r2SCAN+SOC predicts that the (101) facet of Ta2VMo3 (P4/mmm) (t_film = 11.9 Å) has an electronic DOS in a window of about ±0.2 eV centered on the Fermi energy of 0.864 states/eV per atom.